DFT results

At the rev-vdW-DF2 level, Lu substituting for Te in hexagonal GaTe (space group P63/mmc) (6.25% Lu) shows a N(E) within ~0.4 eV of EF of 0.175 states/eV per atom. At the r2SCAN+SOC level, the (100) face of tetragonal MoW6 (space group I4/mmm) (7.9 Å thick) shows an electron work function of 4.13 eV. According to r2SCAN+SOC, the (101) face of tetragonal Bi4PdRh (space group P4/mmm) (15.4 Å thick) has a N(E) within ~0.2 eV of EF of 0.560 states/eV per atom. According to r2SCAN, the (001) face of monoclinic Ag2Au3In2 (space group C2/m) (12.9 Å thick) (remark: doubtful: it includes the strain energy of another functional's geometry) has a surface energy of 0.87 J m-2. At the r2SCAN level, a neutral Hg vacancy in NaHgSe (space group C2/m) (24-atom cell, from the pure elements) (remark: doubtful: the cell, or its vacuum, may be too small for this result) shows a defect formation energy of 1.11 eV. At the PBEsol level, Al_Si (site 1 of 4) in monoclinic ordered Hf0.5Ti0.5WSi2 (space group Pm) (on 1 of 16 sublattice sites) shows a ΔE_sub of 0.81 eV. At the PBEsol level, Os substituting for Fe (13-fold site) in Fe5Al8 (space group I-43m) (1 in 10) shows a unit-cell edge length a of 8.765 Å, a ⟨dNN⟩ (dopant site, 13-fold coordination) of 2.689 Å and a relative change in mean atomic volume of 1.368 %. According to mBEEF, monoclinic S4Sb6Te5 (space group Cm) (remark: doubtful: it includes the strain energy of another functional's geometry) has a heat of formation of -0.11 eV per atom. According to vdW-DF-cx, As_S in rhombohedral CsLaS2 (space group R-3m) (on 1 of 14 sublattice sites) has a calculated largest energy gap near the Fermi level of 1.507 eV and a calculated occupied-unoccupied gap of 0.000 eV. At the HSE06 level, a neutral Cl vacancy (site 3 of 6) in Li2AgMnCl6 (space group P1) (30-atom cell) shows a calculated largest energy gap near the Fermi level of 2.311 eV, a calculated occupied-unoccupied gap of 0.195 eV, a total magnetic moment per cell of 13 Bohr magnetons and a highest spin magnetic moment among all atomic sites of 4.542 Bohr magnetons. At the HSEsol level, monoclinic Co5Ni4Rh2Ru (space group Cm) shows a net magnetic moment μ of 1.44 μB/atom. According to optB88-vdW, the (11-20) face of rhombohedral AgLaMgPd (space group R3m) (9.3 Å thick) has an electron work function of 3.72 eV.